Simulation summary

According to r2SCAN meta-GGA, intermetallic Mg4In2Bi in Cmcm has an EFG tensor eigenvalue V_zz for In of -13.1 ×10²¹ V/m², an EFG asymmetry parameter η at the In site of 0.69, a modulus of the indium nuclear quadrupole coupling e²Qq/h of 244 MHz, a highest nuclear quadrupole resonance frequency of indium of 39.0 MHz, an EFG tensor eigenvalue V_zz for Bi of 47.8 ×10²¹ V/m² and an EFG asymmetry parameter η at the Bi site of 0.05.
At the r2SCAN meta-GGA level, intermetallic Mg5Pd4In4 in I4/m shows an EFG tensor eigenvalue V_zz for Pd of -1.96 ×10²¹ V/m², an EFG asymmetry parameter η at the Pd site of 0.62, a modulus of the palladium nuclear quadrupole coupling e²Qq/h of 31.3 MHz, a highest nuclear quadrupole resonance frequency of palladium of 8.81 MHz, an EFG tensor eigenvalue V_zz for In of 16.5 ×10²¹ V/m² and an EFG asymmetry parameter η at the In site of 0.29.
At the r²SCAN+rVV10 level, ordered Cs1.5Li0.5UTe3 in C2/m shows an EFG tensor eigenvalue V_zz for Li of 0.01 ×10²¹ V/m².
At the r²SCAN+U+rVV10 level, thallium manganese chloride (Tl3MnCl7) in P4/mbm shows an EFG tensor eigenvalue V_zz for Mn of -1.38 ×10²¹ V/m², an EFG asymmetry parameter η at the Mn site of 0.44, a modulus of the manganese nuclear quadrupole coupling e²Qq/h of 11.0 MHz and a highest nuclear quadrupole resonance frequency of manganese of 3.20 MHz.
According to r2SCAN meta-GGA, lanthanum iron aluminum germanide (La3FeAl3Ge2) in P-62m has an EFG tensor eigenvalue V_zz for La of 6.12 ×10²¹ V/m², an EFG asymmetry parameter η at the La site of 0.62, a modulus of the lanthanum nuclear quadrupole coupling e²Qq/h of 30.5 MHz, a highest nuclear quadrupole resonance frequency of lanthanum of 6.27 MHz, an EFG tensor eigenvalue V_zz for Fe of -5.56 ×10²¹ V/m² and an EFG asymmetry parameter η at the Fe site of 0.00.
At the r2SCAN meta-GGA level, intermetallic FeCo2Zn in P4/mmm shows an EFG tensor eigenvalue V_zz for Fe of 0.64 ×10²¹ V/m², an EFG asymmetry parameter η at the Fe site of 0.00, an EFG tensor eigenvalue V_zz for Co of 2.24 ×10²¹ V/m², an EFG asymmetry parameter η at the Co site of 0.00, a modulus of the cobalt nuclear quadrupole coupling e²Qq/h of 22.7 MHz and a highest nuclear quadrupole resonance frequency of cobalt of 4.87 MHz.
According to r²SCAN+U+rVV10, RbCu4Cl7 in Pmn21 has an EFG tensor eigenvalue V_zz for Rb of -0.78 ×10²¹ V/m², an EFG asymmetry parameter η at the Rb site of 0.75, a modulus of the rubidium nuclear quadrupole coupling e²Qq/h of 2.52 MHz and a highest nuclear quadrupole resonance frequency of rubidium of 1.37 MHz.
According to r2SCAN meta-GGA, NaTlOsF6 in P312 has an EFG tensor eigenvalue V_zz for Na of 0.77 ×10²¹ V/m², an EFG asymmetry parameter η at the Na site of 0.04, a modulus of the sodium nuclear quadrupole coupling e²Qq/h of 1.93 MHz, a highest nuclear quadrupole resonance frequency of sodium of 0.967 MHz, an EFG tensor eigenvalue V_zz for Tl of -4.60 ×10²¹ V/m² and an EFG asymmetry parameter η at the Tl site of 0.02.
At the r²SCAN+rVV10 level, InAlSe2 in P-1 shows an EFG tensor eigenvalue V_zz for In of 3.99 ×10²¹ V/m², an EFG asymmetry parameter η at the In site of 0.87, a modulus of the indium nuclear quadrupole coupling e²Qq/h of 74.5 MHz, a highest nuclear quadrupole resonance frequency of indium of 11.6 MHz, an EFG tensor eigenvalue V_zz for Al of 0.62 ×10²¹ V/m² and an EFG asymmetry parameter η at the Al site of 0.94.
According to r2SCAN meta-GGA, ordered Zr0.5Ti0.5Pd7 in P4/mmm has an EFG tensor eigenvalue V_zz for Zr of -1.18 ×10²¹ V/m², an EFG asymmetry parameter η at the Zr site of 0.00, a modulus of the zirconium nuclear quadrupole coupling e²Qq/h of 5.01 MHz, a highest nuclear quadrupole resonance frequency of zirconium of 1.50 MHz, an EFG tensor eigenvalue V_zz for Ti of -1.38 ×10²¹ V/m² and an EFG asymmetry parameter η at the Ti site of 0.00.
At the r²SCAN+U level, Ba4CaCu2Cr4F28 in C2 shows an EFG tensor eigenvalue V_zz for Ca of 2.22 ×10²¹ V/m², an EFG asymmetry parameter η at the Ca site of 0.60, a modulus of the calcium nuclear quadrupole coupling e²Qq/h of 2.19 MHz, a highest nuclear quadrupole resonance frequency of calcium of 0.452 MHz, an EFG tensor eigenvalue V_zz for Cu of -18.1 ×10²¹ V/m² and an EFG asymmetry parameter η at the Cu site of 0.74.
At the r2SCAN meta-GGA level, Pb2Pa2O7 in Cmmm shows an EFG tensor eigenvalue V_zz for Pb of -21.2 ×10²¹ V/m², an EFG asymmetry parameter η at the Pb site of 0.49, an EFG tensor eigenvalue V_zz for Pa of 35.2 ×10²¹ V/m² and an EFG asymmetry parameter η at the Pa site of 0.99.
At the r²SCAN+rVV10 level, ordered Sn0.125Ge0.875Te in R3m shows an EFG tensor eigenvalue V_zz for Sn of -2.48 ×10²¹ V/m² and an EFG asymmetry parameter η at the Sn site of 0.00.
According to r2SCAN meta-GGA, columbite-type MgV2O6 has an EFG tensor eigenvalue V_zz for Mg of 0.60 ×10²¹ V/m², an EFG asymmetry parameter η at the Mg site of 0.10, a modulus of the magnesium nuclear quadrupole coupling e²Qq/h of 2.89 MHz, a highest nuclear quadrupole resonance frequency of magnesium of 0.866 MHz, an EFG tensor eigenvalue V_zz for V of 4.51 ×10²¹ V/m² and an EFG asymmetry parameter η at the V site of 0.41.
At the r²SCAN+U level, ZnCoGe2O6 in P-1 shows an EFG tensor eigenvalue V_zz for Zn of -7.90 ×10²¹ V/m², an EFG asymmetry parameter η at the Zn site of 0.20, a modulus of the zinc nuclear quadrupole coupling e²Qq/h of 23.3 MHz, a highest nuclear quadrupole resonance frequency of zinc of 6.93 MHz, an EFG tensor eigenvalue V_zz for Co of 9.90 ×10²¹ V/m² and an EFG asymmetry parameter η at the Co site of 0.49.
At the r²SCAN+U level, ramsdellite MnO2 in Pnma shows an EFG tensor eigenvalue V_zz for Mn of 0.93 ×10²¹ V/m², an EFG asymmetry parameter η at the Mn site of 0.34, a modulus of the manganese nuclear quadrupole coupling e²Qq/h of 7.40 MHz and a highest nuclear quadrupole resonance frequency of manganese of 2.17 MHz.